* InSc₂N₃ in P3̄m1, (101̄0) surface plane, d_slab = 11.2 Å: PBE ionisation energy 3.72 eV
* ilmenite CdSnO₃ in R3̄, (0001) surface plane, d_slab = 20.0 Å: LDA ionisation energy 6.76 eV
* Mg₃ZnO₄ in P4/mmm, (110) surface plane, d_slab = 10.6 Å: r2SCANh ionisation energy 5.49 eV
* WSeTe in P63mc, sheet, 2 layers: r2SCAN+rVV10 (remark: doubtful) ionisation energy 5.54 eV
* GeSi3H, sheet, with F for the outermost H: HSE06@PBE ionisation energy 7.17 eV
* Pb₃ICl₅, sheet: HSEsol (remark: doubtful) ionisation energy 7.61 eV
* sphalerite-type CdSe, (110) surface plane, d_slab = 13.2 Å: WC ionisation energy 5.74 eV [experimental value: CdSe (phase not stated): ionisation energy 6.62 eV (single crystal, (110) face, 1x1 surface)]
* Ta2O5 in Cmmm, (010) surface, 6.4 Å film: HSE06@PBE ionisation energy 6.80 eV
* Bi₃SbTe₆ in Cm, sheet, 2 ML: HSE06@PBE (remark: doubtful) ionisation energy 5.15 eV
* GeSi₂ in C2/m, (100) surface plane, 17.5 Å film with H-terminated surfaces: optB88-vdW ionisation energy 4.78 eV
* NbN in I4₁md, (110) surface plane, d_slab = 7.1 Å: HSE06@PBE ionisation energy 2.75 eV
* B₂PSb in P3m1, (112̄0) surface plane, d_slab = 6.9 Å: r2SCAN ionisation energy 4.98 eV
* Ga2AlN3 in Imm2, (010) surface, 4.8 Å film: revPBE ionisation energy 5.23 eV
* Si₃C₂Ge in Imm2, (100) surface plane, d_slab = 9.6 Å: PBEsol ionisation energy 5.31 eV
* BiInSe3 in R3m, sheet, 3 layers: PBE+D3(BJ) (remark: doubtful) ionisation energy 5.05 eV
* Nb₂O₅ in Pmmn, (010) surface plane, d_slab = 6.4 Å: r2SCAN ionisation energy 6.09 eV [experimental value: Nb2O5 (phase not stated): ionisation energy 7.79 eV]
* Sn₂Ge₄Se₃Te₃ in Cm, (010) surface plane, d_slab = 12.5 Å: rev-vdW-DF2 ionisation energy 4.73 eV
* Sb₂SeTe₂ in R3m, sheet, number of layers: 1: PBE+D4 (remark: doubtful) ionisation energy 5.41 eV
* diamond cubic Si in Fd-3m, (111) surface, 12.5 Å film, hydrogen-capped: PBEsol ionisation energy 4.73 eV
* InS, sheet: PBEsol ionisation energy 6.42 eV
* BN in P6̄m2, sheet, 2 ML: LDA (remark: doubtful) ionisation energy 6.14 eV
* Ge₄SeS₃, sheet: LDA ionisation energy 4.56 eV
* beta-Y₂Si₂O₇, (110) surface plane, d_slab = 16.1 Å: LDA ionisation energy 6.54 eV
* SnGeN₂ in Ima2, (010) surface plane, d_slab = 7.7 Å: r2SCAN ionisation energy 4.76 eV
* GeBiSbTe4 in R3m, sheet, 1 layer: rev-vdW-DF2 ionisation energy 5.21 eV
* LaSbO₄ in Pbcn, (010) surface plane, d_slab = 12.9 Å: PBEsol ionisation energy 5.33 eV
* Ga2AlAs2Sb in I-4m2, (100) surface, 4.2 Å film: PBEsol ionisation energy 5.00 eV
* Ga₂AlSb₃ in P3m1, (112̄0) surface plane, d_slab = 8.8 Å: PBE ionisation energy 4.64 eV
* zinc-blende GaN in F-43m, (110) surface, 8.0 Å film: PBE0@PBE ionisation energy 6.95 eV [experimental value: GaN (P63mc): ionisation energy 7.5 eV (p-type; sum of electron affinity and band gap)]
* HfSnO₄ in P2₁/m, (010) surface plane, d_slab = 3.5 Å: PBE0@PBE ionisation energy 9.43 eV
* WO2 in P63/mmc, sheet, 1 layer: PBE0@PBE ionisation energy 7.11 eV
* wurtzite MgTe, (101̄0) surface plane, d_slab = 16.0 Å: HSE06@PBE ionisation energy 6.31 eV